DD-RSH-CAM run on Cs2SeI4 (I4/mmm), -2.4% biaxial strain in the (001) plane finished: computed minimum direct band gap = 3.508 eV